With rev-vdW-DF2, we obtain for the band of the C-H stretch of CH3 bonded to N (the lower in wavenumber of 2 such; one mode per cell) at the reacting site after the step Ge-H* + Hf(NEtMe)4 → Ge-NEtMe* + HfH(NEtMe)3 on H-saturated Ge(100)-2×1 (two H per dimer, one on each Ge) (lateral cell size 1.3 nm²) (remark: the product may have lower forms) an average interatomic distance in the bonds that stretch of 1.112 angstrom.

Calculations on the aqueous cleavage of the Si-F bond of Si(OH)3-F by OH⁻ (2 further explicit waters, etchant at 1 mol/L, associative path) with LC-ωPBE-D3(BJ)/SMD//B3LYP-D4 (remark: this method missed its lab check) yield a free energy of the pre-reaction complex with respect to the isolated reactants at 25 °C of -30.5 kJ mol⁻¹, a Gibbs free energy of the first transition state (Si-O bond formation and H transfer) relative to the separated reactants at 25 °C of 21.4 kJ mol⁻¹, a ΔG(separated reactants → intermediate adduct) at 25 °C of -29.8 kJ mol⁻¹, a ΔG‡(TS2) with respect to the separated reactants for Si–F bond scission at 25 °C of -23.9 kJ mol⁻¹ and a relative Gibbs energy of the post-reaction complex (25 °C, separated reactants as zero) of -48.1 kJ mol⁻¹.

With ωB97X-D3(BJ), we obtain for the gas-phase protolysis Ti(CH3)2Cp2 + HCOOH → Ti(HCOO)(CH3)2Cp + CpH a S(TS) − S(separated reactants) at 298 K and 1 bar on the singlet spin surface of -165.1 J/(mol K) and a zero-point vibrational energy contribution to the enthalpy of activation from separated reactants along the singlet path of -14.6 kJ mol⁻¹.

With optB88-vdW//rev-vdW-DF2, we obtain for the elementary step RuCl2(CO)3(ads) + H(ads) → RuCl(CO)3(ads) + HCl(ads) on Al-terminated RuAl(100) at a precoverage of 13.0 H nm⁻² (simulation cell of 1.07 nm² in the surface plane) (remark: the same calculation in rev-vdW-DF2 missed its lab check on clean surfaces' barriers; only an estimate, as no saddle converged; the clean surface's value is doubtful) a ΔETS relative to the clean surface (gas-phase reference for both) of 0.07 eV.